Q: What does r²SCAN-D4/SMD//B3LYP-D4 give for the aqueous cleavage of the In-O bond of [In(OH)3-OSi(OH)3]⁻ (a cluster model of a silicate of In) by acid hydrolysis with H3O⁺ (explicit solvation by 3 extra waters, 1 molar etchant, hydrolytic mechanism) (remark: this method missed its lab check; the change with temperature is unreliable; the metal has fewer neighbors than in many solids, so may react far more easily than its film; the metal may hold too few waters; ωB97M-V's barriers on metals are below measured ones; forms with a further bridge, which can be much lower, were left out)?
A: The log10(k_Eyring/s⁻¹) per bond at 80 °C with 1 mol/L etchant is 7.2 and the log10(k_Eyring/s⁻¹) per bond at 160 °C with 1 mol/L etchant is 8.1.

Task: estimate the PBE0-D3(BJ)/SMD//B3LYP-D4 result for Sn–O bond cleavage in the tin silicate cluster model Sn(OH)3–OSi(OH)3 by aqueous H2O2 with the reagent's O–O bond left intact (microsolvated by 3 extra waters, 1 mol/L etchant, metal binds the entering ligand first) (remark: this method missed its lab check; the change with temperature is unreliable; the metal has fewer neighbors than in many solids, so may react far more easily than its film; the metal may hold too few waters; ωB97M-V's barriers on metals are below measured ones; forms with a further bridge, which can be much lower, were left out).
Answer: log10(k_Eyring/s⁻¹) per bond at 80 °C with 1 mol/L etchant 5.7

Task: estimate the LC-ωPBE-D3(BJ)/SMD//B3LYP-D4 result for Ge–H bond cleavage in GeF3-H by F⁻ in aqueous solution (3 additional explicit H₂O, etchant at 1 mol L⁻¹, associative reaction path) (remark: this method missed its lab check; the change with temperature is unreliable; ωB97M-V's barriers for Ge and SiGe are far above those from measured etch rates).
Answer: log10(k_Eyring/s⁻¹) per bond at 80 °C with 1 mol/L etchant -1.0

Task: estimate the PBE0-D3(BJ)/SMD//B3LYP-D4 result for the aqueous cleavage of the Si-O bond of Si(OH)3-OH by HO2⁻ (keeping its O-O bond) (3 additional explicit H₂O, etchant at 1 mol L⁻¹, associative reaction path) (remark: this method missed its lab check; the change with temperature is unreliable).
Answer: log10(k_Eyring/s⁻¹) per bond at 80 °C with 1 mol/L etchant 3.5

Task: estimate the r²SCAN-D4/SMD//B3LYP-D4 result for attack by HF(aq) on the SiON model cluster Si(NH2)2(OH)-OSiH3 with rupture of the Si–O bond (3 additional explicit H₂O, etchant at 1 mol L⁻¹, associative reaction path) (remark: this method missed its lab check; the change with temperature is unreliable; probably overstates the barrier, as another protonated group would leave first).
Answer: log10(k_Eyring/s⁻¹) per bond at 80 °C with 1 mol/L etchant 3.3

Q: What does r²SCAN-D4/SMD//B3LYP-D4 give for nucleophilic cleavage of the Ge–O bond in GeH3-OH by aqueous F⁻ (3 additional explicit H₂O, etchant at 1 mol L⁻¹, associative reaction path) (remark: this method missed its lab check; the change with temperature is unreliable; rough, as its top isn't a saddle)?
A: The log10(k_Eyring/s⁻¹) per bond at 80 °C with 1 mol/L etchant is -0.3.

Task: estimate the PBE0-D3(BJ)/SMD//B3LYP-D4 result for the hydrolytic cleavage in water of the germanium–hydrogen bond of germanium modeled as a GeH(GeH3)2–H cluster (no further explicit waters, etchant at 1 mol/L, direct path with no adduct) (remark: this method missed its lab check; the change with temperature is unreliable; ωB97M-V's barriers for Ge and SiGe are far above those from measured etch rates).
Answer: log10(k_Eyring/s⁻¹) per bond at 80 °C in pure water -18.3 and log10(k_Eyring/s⁻¹) per bond at 160 °C in pure water -13.3

Task: estimate the r²SCAN-D4/SMD//B3LYP-D4 result for the aqueous cleavage of the Si-O bond of Si(OSiH3)2(CH3)-OSiH3 (a cluster model of a low-k organosilicate) by H3PO4 (3 further explicit waters, etchant at 1 mol/L, associative path) (remark: this method missed its lab check; the change with temperature is unreliable).
Answer: log10(k_Eyring/s⁻¹) per bond at 80 °C with 1 mol/L etchant -1.5 and log10(k_Eyring/s⁻¹) per bond at 160 °C with 1 mol/L etchant -1.0

Q: What does PBE0-D3(BJ)/SMD//B3LYP-D4 give for the aqueous cleavage of the Si-O bond of Si(OH)3-OSi(OH)3 (a cluster model of SiO2) by OH⁻ (no further explicit waters, etchant at 1 mol/L, associative path) (remark: this method missed its lab check; the change with temperature is unreliable; with so few waters the separated reactants lie too high, so the etchant seems too reactive)?
A: The log10(k_Eyring/s⁻¹) per bond at 80 °C with 1 mol/L etchant is 6.6.

Task: estimate the r²SCAN-D4/SMD//B3LYP-D4 result for OH⁻ attack in water that cleaves the Si–O bond of Si(OH)3-OGe(OH)3 (a molecular model of SiGe oxide) (3 additional explicit H₂O, etchant at 1 mol L⁻¹, associative reaction path) (remark: this method missed its lab check; the change with temperature is unreliable).
Answer: log10(k_Eyring/s⁻¹) per bond at 80 °C with 1 mol/L etchant 5.5

Q: What does ωB97M-V/C-PCM//B3LYP-D4 give for Ge–Si bond cleavage in Ge(SiH3)(OH)2-SiH3 (a cluster model of SiGe) by OH⁻ in aqueous solution (3 additional explicit H₂O, etchant at 1 mol L⁻¹, associative reaction path) (remark: this method missed its lab check; the change with temperature is unreliable; ωB97M-V's barriers for Ge and SiGe are far above those from measured etch rates)?
A: The log10(k_Eyring/s⁻¹) per bond at 80 °C with 1 mol/L etchant is 1.3.

Q: What does r²SCAN-D4/SMD//B3LYP-D4 give for the aqueous cleavage of the Si-H bond of SiH(SiH3)2-H (a cluster model of silicon) by water (helped by HF) (3 further explicit waters, etchant at 1 mol/L, associative path) (remark: this method missed its lab check; the change with temperature is unreliable)?
A: The log10(k_Eyring/s⁻¹) per bond at 80 °C with 1 mol/L etchant is -7.4.

Q: What does ωB97M-V/C-PCM//B3LYP-D4 give for aqueous Si–N bond cleavage in SiF3-NHSiH3 (Si3N4 cluster model) by H2O with the assistance of H3PO4 (3 additional explicit H₂O, etchant at 1 mol L⁻¹, associative reaction path) (remark: this method missed its lab check; the change with temperature is unreliable; ωB97M-V's Si-N barriers are far below those from measured etch rates)?
A: The log10(k_Eyring/s⁻¹) per bond at 80 °C with 1 mol/L etchant is 3.1 and the log10(k_Eyring/s⁻¹) per bond at 160 °C with 1 mol/L etchant is 2.8.

Q: What does r²SCAN-D4/SMD//B3LYP-D4 give for the wet-etch step in which aqueous NH2OH, reacting through its O, breaks the Si-O bond of Si(OH)2F-OSiH3 (cluster model for SiO2) (3 additional explicit H₂O, etchant at 1 mol L⁻¹, associative reaction path) (remark: this method missed its lab check; the change with temperature is unreliable)?
A: The log10(k_Eyring/s⁻¹) per bond at 80 °C with 1 mol/L etchant is 0.8.

Q: What does r²SCAN-D4/SMD//B3LYP-D4 give for the cleavage of the Si–O bond in the Sn silicate model cluster Si(OH)3-OSn(OH)3 by aqueous HF (3 additional explicit H₂O, etchant at 1 mol L⁻¹, associative reaction path) (remark: this method missed its lab check; the change with temperature is unreliable; the metal has fewer neighbors than in many solids, so may react far more easily than its film; the metal may hold too few waters; forms with a further bridge, which can be much lower, were left out)?
A: The log10(k_Eyring/s⁻¹) per bond at 80 °C with 1 mol/L etchant is 3.7.

Task: estimate the DLPNO-CCSD(T)/CBS//B3LYP-D4 plus ωB97M-V/SMD solvation result for acid attack by aqueous H3O⁺ on the silicon nitride model cluster SiH(OH)2-NHSiH3 with hydrolysis of its Si–N bond (3 additional explicit H₂O, etchant at 1 mol L⁻¹, associative reaction path) (remark: this method missed its lab check; the change with temperature is unreliable; the vibrations don't confirm a saddle; ωB97M-V's Si-N barriers are far below those from measured etch rates).
Answer: log10(k_Eyring/s⁻¹) per bond at 80 °C with 1 mol/L etchant 5.3 and log10(k_Eyring/s⁻¹) per bond at 160 °C with 1 mol/L etchant 4.9

Q: What does ωB97M-V/C-PCM//B3LYP-D4 give for the aqueous cleavage of the Al-O bond of Al(OH)2(H2O)-OSi(OH)3 (a cluster model of a silicate of Al) by acid hydrolysis with H3O⁺ (explicit solvation by 3 extra waters, 1 molar etchant, hydrolytic mechanism) (remark: this method missed its lab check; the change with temperature is unreliable; the metal has fewer neighbors than in many solids, so may react far more easily than its film; the metal may hold too few waters; ωB97M-V's barriers on metals are below measured ones; forms with a further bridge, which can be much lower, were left out)?
A: The log10(k_Eyring/s⁻¹) per bond at 80 °C with 1 mol/L etchant is 7.5 and the log10(k_Eyring/s⁻¹) per bond at 160 °C with 1 mol/L etchant is 7.5.

Q: What does LC-ωPBE-D3(BJ)/SMD//B3LYP-D4 give for the aqueous cleavage of the Si-O bond of Si(CH3)3-OSiH3 (a cluster model of a low-k organosilicate) by water (helped by NH4⁺) (3 additional explicit water molecules, 1 M etchant, direct pathway without adduct formation) (remark: this method missed its lab check; the change with temperature is unreliable)?
A: The log10(k_Eyring/s⁻¹) per bond at 80 °C with 1 mol/L etchant is -6.8.

Task: estimate the LC-ωPBE-D3(BJ)/SMD//B3LYP-D4 result for the aqueous cleavage of the Ge-O bond of GeH2(GeH3)-OH (a cluster model of germanium) by F⁻ (3 additional explicit H₂O, etchant at 1 mol L⁻¹, associative reaction path) (remark: this method missed its lab check; the change with temperature is unreliable; rough, as its top isn't a saddle).
Answer: log10(k_Eyring/s⁻¹) per bond at 80 °C with 1 mol/L etchant -0.7

Task: estimate the ωB97M-V/C-PCM//B3LYP-D4 result for the aqueous cleavage of the Ge-S bond of Ge(OH)3-SGeH3 (a cluster model of sulfur-passivated germanium) by HF with H3O⁺ (explicit solvation by 3 extra waters, 1 molar etchant in preassociated form, associative channel) (remark: this method missed its lab check; the change with temperature is unreliable).
Answer: log10 of the per-bond transition state theory rate in s⁻¹ at 80 °C with 1 M preformed etchant complex 0.6

Task: estimate the LC-ωPBE-D3(BJ)/SMD//B3LYP-D4 result for the aqueous cleavage of the Ge-Si bond of Ge(OSiH3)3-SiH3 (a cluster model of SiGe under its native oxide) by HF (3 additional explicit water molecules, 1 M etchant, direct pathway without adduct formation) (remark: this method missed its lab check; the change with temperature is unreliable; ωB97M-V's barriers for Ge and SiGe are far above those from measured etch rates).
Answer: log10(k_Eyring/s⁻¹) per bond at 80 °C with 1 mol/L etchant -18.1

Task: estimate the r²SCAN-D4/SMD//B3LYP-D4 result for the aqueous cleavage of the Ge-Si bond of Ge(OH)3-SiH3 (a cluster model of SiGe) by HF (3 further explicit waters, etchant at 1 mol/L, associative path) (remark: this method missed its lab check; the change with temperature is unreliable; ωB97M-V's barriers for Ge and SiGe are far above those from measured etch rates).
Answer: log10(k_Eyring/s⁻¹) per bond at 80 °C with 1 mol/L etchant -12.0

Q: What does r²SCAN-D4/SMD//B3LYP-D4 give for F⁻ attack in aqueous solution that breaks the Si–Si bond of SiF2-Si on a (100)-type edge of a ten-atom silicon cage passivated with hydrogen (3 additional explicit H₂O, etchant at 1 mol L⁻¹, associative reaction path) (remark: this method missed its lab check; the change with temperature is unreliable)?
A: The log10(k_Eyring/s⁻¹) per bond at 80 °C with 1 mol/L etchant is 5.4.

Q: What does LC-ωPBE-D3(BJ)/SMD//B3LYP-D4 give for the aqueous cleavage of the Ge-Si bond of GeH(SiH3)F-SiH3 (a cluster model of SiGe) by HF2⁻ (3 further explicit waters, etchant at 1 mol/L, associative path) (remark: this method missed its lab check; the change with temperature is unreliable; rough, as its top isn't a saddle; ωB97M-V's barriers for Ge and SiGe are far above those from measured etch rates)?
A: The log10(k_Eyring/s⁻¹) per bond at 80 °C with 1 mol/L etchant is -12.4.